When α-Ga₂O₃ (R-3c) doped with Hf on 6.25% of the Ga sites (2.6×10²¹ cm⁻³) (periodic array of neutral dopants, at the undoped r2SCAN lattice, no spin-orbit coupling) is calculated with TASK on r²SCAN geometries (remark: the same calculation in HSE06 missed its lab check), the electron optical mass (pristine host, rigid-band model, same carrier concentration) is 0.539 m_e and the unscreened plasma frequency ħω_p (rigid-band model of the undoped host, same electron density) is 2.57 eV.
We ran DFT-r2SCAN on Si on Ge's site at the Lomer edge dislocation in Ge [Fd-3m] (Burgers vector 1/2⟨110⟩, line along ⟨110⟩, glide plane (001), core structure: 5/7 ring, one defect per 16.1 Å of line) (remark: the crystal between the cell's cores is strongly sheared) and found that its shortest interatomic distance to Si at the core in charge state 0 is 2.33 Å, its Löwdin Q(Si), core site, charge state 0 is 0.14 e, its distance of the lowest-energy site from the dislocation core centre, charge state 0 is 4.5 Å and its percentage excess in Voronoi volume, in the pristine core, at its preferred site in charge state 0 is -10.7 %.
When solid Lu(bipy)(C6H9O2)3 (C6H9O2 has SMILES CCC(=O)C=C(C)[O-]) (molecular crystal, space group P21/c, 4 formula units per primitive cell, hypothetical packing copied from the Er analogue) is calculated with rev-vdW-DF2 (remark: this method missed its lab check on differences between like compounds; this functional's sublimation energies depend on the pseudopotentials), the magnitude of the static lattice energy (vibrations neglected) is 210.5 kJ mol⁻¹, the sublimation enthalpy at 298 K from the static energy with a −2RT correction is 205.5 kJ mol⁻¹, the E_coh (relative to isolated molecules at the in-crystal geometry) is 228.0 kJ mol⁻¹ and the intramolecular energy change on going from the crystal conformation to the relaxed gas-phase conformation is -17.6 kJ mol⁻¹.
We ran binary-encounter-Bethe (BEB) theory on Hartree-Fock orbitals with an ωB97M-V threshold on gaseous Pt(C2Me2)(CO)2 (name: (2-butyne)dicarbonylplatinum) (remark: not checked against measurements) and found that its total electron-impact ionization cross section Q_ion(10 eV) is 0.315 Å², its total electron-impact ionization cross section Q_ion(12 eV) is 1.16 Å², its total electron-impact ionization cross section Q_ion(15 eV) is 2.89 Å², its total electron-impact ionization cross section Q_ion(20 eV) is 6.58 Å², its total electron-impact ionization cross section Q_ion(30 eV) is 12.9 Å² and its total electron-impact ionization cross section Q_ion(50 eV) is 18.5 Å².
We ran RPBE//rev-vdW-DF2 on CHC(C)CHCHC* → CHCCHCHC* + C* on Al-terminated Ni₂Al₃(101̄1) and found that its activation barrier relative to the adsorbed reactant is 1.22 eV.
We ran r²SCAN+rVV10 on the band of the antisymmetric N-C stretch of CH3 bonded to N (one mode per cell) at the reacting site after the step SiMe3(NMe2) → SiMe3* + NMe2* on bare GaAs(110) surface (1.4 nm² cell) (remark: the product may have lower forms) and found that its average interatomic distance in the bonds that stretch is 1.444 Å and its Cartesian interatomic force constant along the bond is 21.1 eV/Å².
We ran PBE0-D3(BJ) on r²SCAN+rVV10 geometries on the reaction Zn-O + H2S → Zn-SH + H-O of one molecule with one Zn-O bond in amorphous InGaZnO4 (at one 1.97 Å bond picked for a low transition state and for a low product, with the attacked Zn bonded to 4 O, and the leaving O to 2 Zn and 2 In at angles of 84°, 113° and 166° to the bond) (remark: not checked against measurements; a learned potential made the glass; other bonds change too; the search is unsure in glasses with a metal) and found that its ΔE(free molecule + empty glass → pre-reaction complex) is 0.96 eV.
When an Ag interstitial defect in rutile magnesium difluoride [P4₂/mnm] is calculated with DFT-r2SCAN (remark: the guest may have taken a host atom's site), the nearest-neighbour Ag–F distance, charge state +2 is 2.00 Å, the nearest-neighbour Ag–F distance, charge state +1 is 2.16 Å and the nearest-neighbour Ag–Mg distance, charge state -1 is 2.44 Å.
We ran PBE0-D3(BJ)/SMD//B3LYP-D4 on the aqueous cleavage of the Si-O bond of Si(C(CH3)3)(CH3)2-OSiH3 (a cluster model of a silylated oxide or low-k film) by OH⁻ (3 further explicit waters, etchant at 1 mol/L, associative path) (remark: this method missed its lab check) and found that its overall free-energy barrier ΔG‡ (25 °C, largest climb from the reactants or any earlier minimum) is 99.0 kJ mol⁻¹ and its common logarithm of the transition-state theory (TST) rate per bond per second in 1 molar etchant at 25 °C is -4.6.
We ran PBEsol ΔSCF on HSE06 geometries on a Ge atom (bonded to 4 Si at 2.41 to 2.70 Å; 2.1 Å from the defect's centre; 7.4 Å into the Si0.75Ge0.25 from the interface) at a Ge vacancy (charge -2; 6.3 Å into the Si0.75Ge0.25 from the interface) in a stack of SiO2 on Si0.75Ge0.25(001) strained to Si (remark: atoms' shifts narrowly missed their lab check; one small model of the interface; the alloy is an ordered stand-in) and found that its Ge 2p core-level shift relative to the same atom in the defect-free structure is -0.95 eV, its Ge 2p chemical shift due to initial-state effects, relative to the same atom in the defect-free system is -0.86 eV and its final-state term of ΔE_B(Ge 2p) relative to the same atom in the defect-free model is -0.09 eV.
We ran DFT-r2SCAN on P substituting for Si at the coincidence interface of tetragonal MoSi2(110) with TiN(001) (one solute atom per 1.06 nm², matched at 6:12 surface cells, rotated by 1.7°, TiN strained by 2.7% and -3.8%) (remark: this method missed its lab check; an idealized interface, with no sites tried inside the TiN) and found that its Δ(2γ_int) per solute atom in the Rice-Wang model, solute on the TiN fracture surface (negative = embrittling) is 1.51 eV and its solute effect on work of separation, ΔW_sep per unit area, solute on the TiN cleavage surface is 0.23 J m⁻².
We ran r²SCAN+rVV10 on rev-vdW-DF2 geometries on an ordered monolayer of the amine C8H19N (R-NH2 → RNH2*, R = octyl) on bare hexagonal La2O3(0001) (remark: this kind of calculation missed its lab check) and found that its surface coverage that minimizes the energy per molecule (out of 2.99, 3.74 and 4.99) is 3.74 molecules/nm².
We ran DFT-r2SCAN on an O atom (bonded to 2 In and 1 Ga; 3.66 Å from the defect) at an O vacancy (charge +2; the missing O was bonded to 1 In and 3 Ga; nearest metals Ga at 2.2 Å, Ga at 2.3 Å, Ga at 2.3 Å, In at 2.7 Å and Ga at 3.0 Å) in amorphous indium-gallium oxide (1:1 In:Ga) (remark: such values missed their lab check; a learned potential made the glass) and found that its nuclear quadrupole coupling constant C_Q of ¹⁷O is 5.09 MHz and its electric-field-gradient (EFG) asymmetry η is 0.53.
When the hydrolytic cleavage of the Si-O bond in aqueous Si(CH₃)(OH)₂-OSiH₃ (a cluster representing a low-k OSG dielectric) (2 further explicit waters, in pure water, associative path) is calculated with PBE0-D3(BJ)/SMD//B3LYP-D4 (remark: this method missed its lab check; the change with temperature is unreliable), the log10 k (Eyring, per bond, k in s⁻¹, 80 °C, pure water) is -5.0 and the log10 k (Eyring, per bond, k in s⁻¹, 160 °C, pure water) is -3.6.
We ran DD-r²SCAN on the Si-Ca pair (Si(Y)–Ca(Y)) in cubic yttrium sesquioxide (in its lowest form at each charge) (remark: the pair may not be bound; not checked against measurements) and found that its P_min (q = -2, E_F at VBM), lowest principal value of the elastic dipole tensor P_ij (P > 0 for expansion) is -3.6 eV, its intermediate principal value of the elastic dipole tensor (positive = expansive) for charge state -2, Fermi level at the VBM is -1.4 eV and its most positive principal value of the elastic dipole tensor for charge state -2, Fermi level pinned at the VBM (positive for an expansive defect) is 14.9 eV.
We ran DFT-r2SCAN on an O atom (bonded to 2 In and 1 Zn; 3.21 Å from the defect) at an O vacancy (charge +2; the missing O was bonded to 2 In and 1 Zn; nearest metals In at 2.4 Å, Zn at 2.6 Å, In at 2.8 Å, In at 3.0 Å and In at 3.1 Å) in amorphous indium-zinc oxide (2:1 In:Zn) (remark: such values missed their lab check; a learned potential made the glass) and found that its nuclear quadrupole coupling constant C_Q of ¹⁷O is 4.35 MHz and its electric-field-gradient (EFG) asymmetry η is 0.36.
When 6L-WSe₂, AbA CaC AbA CaC AbA BcB stacked (sites lettered from the bottom, anions in capitals) is calculated with r²SCAN+rVV10 (remark: not checked against measurements), the layer 6 contribution to the VBM (layers counted from the bottom) is 7 %, the conduction band minimum at 0.56 of the way along Γ–K relative to the top vacuum level is -3.896 eV, the projected weight of the lowest-energy conduction band state on layer 1 from the bottom is 6 %, the projected weight of the lowest-energy conduction band state on layer 2 from the bottom is 22 %, the projected weight of the lowest-energy conduction band state on layer 3 from the bottom is 26 % and the projected weight of the lowest-energy conduction band state on layer 4 from the bottom is 30 %.
When an O atom (bonded to 1 Ga and 3 Zn; 2.77 Å from the defect) at interstitial H (charge -1; as H on metal; nearest metals Zn at 1.7 Å, Zn at 1.8 Å, Zn at 2.3 Å, Zn at 2.4 Å and Zn at 2.7 Å) in amorphous Ga-Zn oxide (Ga:Zn = 1:1) is calculated with DFT-r2SCAN (remark: such values missed their lab check; a learned potential made the glass; usually not the lowest form at this charge; includes a lasting rearrangement of the glass), the nuclear quadrupole coupling constant C_Q of ¹⁷O is 3.50 MHz and the electric-field-gradient (EFG) asymmetry η is 0.50.
When Se-doped InSb (F-43m, 9.0×10²⁰ cm⁻³, 6.25% of Sb sites substituted) (periodic array of neutral dopants, at the undoped r2SCAN+rVV10 lattice, no spin-orbit coupling) is calculated with TASK on r²SCAN geometries (remark: not checked against measurements), the rigid-band E_F − E_CBM of the pure host at equal electron concentration is 1.122 eV and the D(E_F) for rigid bands of the pure host at matched electron density is 4.5e+21 per eV per cm³.
We ran rev-vdW-DF2 on substitutional H at a site 2.4 Å below the Al(111) surface (H sits at the side of the vacancy, whose formation is included) (remark: this method missed its lab check on pure metals) and found that its substitution energy of H for Al, H from gaseous ½ H₂, Al returned to solid Al is 0.95 eV and its segregation energy ΔE_seg referenced to a like site 4.7 Å beneath the surface (negative values favour this site) is 0.05 eV.
We ran HSE06 on r²SCAN+rVV10 geometries on an unsupported 4-cation-layer HfO₂ (001) slab cleaved from the tetragonal P42/nmc phase (indexed on a 3.6 × 3.6 × 5.2 Å cell, in-plane lattice relaxed, with areas as cut, bare) (remark: not checked against measurements; the film left that phase as it relaxed, and what it became depends on the search; the k-mesh can miss a band edge) and found that its electron affinity averaged over both surfaces is 2.93 eV.
We ran transition-state theory on r²SCAN+rVV10 with RPBE's prefactor on one adsorbed titanium atom at a step with a triangular microfacet (B type) on the (0001) surface of cobalt (remark: this method missed its lab check on barriers; the search for paths was incomplete; only a scale, as the barrier is under 3 kT) and found that its terrace site-to-site jump frequency per path at 250 °C is 2e+11 s⁻¹ and its terrace site-to-site jump frequency per path at 400 °C is 3.7e+11 s⁻¹.
We ran r²SCAN+rVV10//rev-vdW-DF2 on the H₂ adsorbate on Ir(211) with an existing adlayer of 2.2 C5H4Me per nm² (1.82 nm² cell) (remark: the same calculation in rev-vdW-DF2 missed its lab check on clean surfaces; it may split as it lands) and found that its E_ad (negative = bound) is -0.12 eV.
We ran TASK on N on O's site near the interface of amorphous Al2O3 on amorphous In3GaZn2O8 (2.4 Å into the amorphous In3GaZn2O8 from interface 1) (remark: one site in one model; the glass itself may hold the carrier; includes a wider rearrangement of the stack; its depth differs with its charge; the same calculation in HSE06 missed its lab check) and found that its E(+5/0) − E_V, with E_V of amorphous In₃GaZn₂O₈ is 0.94 eV.